When ScTiSnN(11-20) (P63mc) (7.9 Å film) is calculated with r2SCAN, the work function is 3.40 eV.
When Re3Ru(1 0 0) (Imm2) (6.8 Å film) is calculated with PBEsol, the work function is 4.60 eV.
When the (10-10) surface of Ru3Ir (P63/mmc) (9.3 Å film) is calculated with r2SCAN, the work function is 5.05 eV.
We ran LDA+U on CmO2(3 1 1) (Fm-3m) (9.7 Å film) (remark: doubtful) and found that its work function is 5.43 eV.
We ran PBEsol on a (11-20)-oriented surface of AlB2 (aluminum diboride) (P6/mmm) (4.5 Å film) (remark: doubtful) and found that its work function is 5.02 eV.
When Cu2GeSeTe2(1 0 0) (Imm2) (8.5 Å film) is calculated with PBEsol, the work function is 5.05 eV.
When a (101) slab of WSi (about 11 Å thick, with Al for the outermost Si) is calculated with HSE06, the work function is 4.67 eV.
When the (11-20) surface of TiMoC (R3m) (6.0 Å film) is calculated with LDA, the work function is 3.69 eV.
We ran HSE12s on YNiZn3(0 1 0) (P21/m) (6.0 Å film) and found that its work function is 3.59 eV.
We ran PBEsol on a (110) slab of ScPtGaAl (about 12 Å thick (on the ordered crystal's own axes)) and found that its work function is 3.45 eV.
When Zr2CoNiSb2(1 1 0) (I-42d) (8.5 Å film) is calculated with LDA, the work function is 4.34 eV.
We ran WC on ScPtGe(0 0 1) (Pnma) (3.7 Å film) and found that its work function is 2.97 eV.